Compound	System	Method	Remark	Vanadium-51 quadrupolar coupling C$_Q$ [MHz]	Asymmetry parameter of the electric-field-gradient (EFG) tensor
Si	defect pair of a substitutional Au impurity and the vanadium interstitial, charge +1, spin 1/2, about C2v symmetry, nucleus: V with 9 Si at 2.43 to 2.77 Å and 1 Au at 2.75 Å, part of the defect and with the most spin	HSE06 hybrid DFT	not checked against measurements; the ground state is unsure; may be spin-contaminated	3.68	0.31